compound	space group	functional	static dielectric constant
CoGeF6	R-3	r2SCAN+U and HSE06	5.2
K₂PtAs₂	Cmcm, No. 63	r2SCAN and r2SCAN+rVV10	12.9